DFT results

RPBE gives Ag at a (11-22)[1-100] STGB in hcp Ru (number of solute atoms per unit GB area = 1.06 nm⁻²) (remark: the same calculation in r2SCAN missed its lab check) a ΔE_seg of the lowest-energy segregation site vs. the most stable bulk Ru site (negative = favourable) of -0.45 eV. DFT-PBEsol gives C diffusion along the coincidence interface of Ru(0001) with N-terminated WC-type TaN(0001) (near-coincidence 16:13 cell, rotated through 13.9°, TaN layer under 2.2% and 2.2% in-plane strain) (remark: the same calculation in r2SCAN missed its lab check; an idealized interface) an E_segr vs the solute in its ground-state site in bulk Ru (<0 = bound) of -0.60 eV.